Simulation summary

| Crystal | Symmetry | System | Functional | Result |
|---|---|---|---|---|
| NiFe | P4/mmm | +2.25% shear strain between [001] and [110] | PBE | mean NN distance 2.468 Å; shortest center-to-vertex distance in the Ni coordination polyhedron 2.468 Å; longest Ni–neighbour distance in the first coordination sphere 2.548 Å |
| Ti5C2N3 | R-3m | on the lattice of Zr5C2N3 | PBE | mean NN distance 2.294 Å; average Ti-site bond length (6 nearest neighbors) 2.322 Å |
| AgB2CuH8 | #156 | on the lattice of NaAgB2H8 | PBEsol | mean NN distance 1.383 Å; average Cu-site bond length (7 nearest neighbors) 2.134 Å |
| MgO2Zn | #156 | +3% shear strain between [1-100] and [11-20] | PBE | mean NN distance 1.994 Å; shortest center-to-vertex distance in the Zn coordination polyhedron 2.005 Å; longest Zn–neighbour distance in the first coordination sphere 2.007 Å |
| CaCu3Zn2 | Cmmm | -3% biaxial strain in the (010) plane, other dimensions held | PBE | mean NN distance 2.563 Å; shortest center-to-vertex distance in the Cu coordination polyhedron 2.482 Å; longest Cu–neighbour distance in the first coordination sphere 2.568 Å |
| Al4AsPSe3 | #187 | on the lattice of Al4AsPS3 | PBE | mean NN distance 2.420 Å; average Se-site bond length (4 nearest neighbors) 2.438 Å |
| AlCNi3 | Pm-3m | -2.25% biaxial strain in the (001) plane, other dimensions held | PBE | mean NN distance 2.006 Å; shortest center-to-vertex distance in the Ni coordination polyhedron 1.844 Å; longest Ni–neighbour distance in the first coordination sphere 1.887 Å |
| Bi2PbSn | #156 | +1.5% biaxial strain in the (0001) plane, other dimensions held | PBE | mean NN distance 3.172 Å; shortest center-to-vertex distance in the Sn coordination polyhedron 3.177 Å; longest Sn–neighbour distance in the first coordination sphere 3.766 Å |